Crystal  Symmetry  System  Theory  Result  experiment
ordered Sc0.5In0.5N  C2/m, monoclinic  -  PET-OMat-S (machine-learned potential)  volume 12.3 Å³/atom  -
Na2Bi2SeS3  Imm2, orthorhombic  -  SevenNet-l3i5 (machine-learned potential)  volume 24.8 Å³/atom  -
(11-20) beta-MoSi2 surface  -  6.1 Å thin film  PBEsol  work function 4.33 eV  MoSi2 (I4/mmm): work function 4.73 eV
HfCo2 intermetallic  Fd-3m, cubic  H_i^{0} center, 24-atom supercell  PBEsol  density of states within about 0.4 eV of the Fermi level 1.221 states/eV per atom; spin polarisation near the Fermi level -16.18 %; largest spin moment on one atom 0.434 μB  -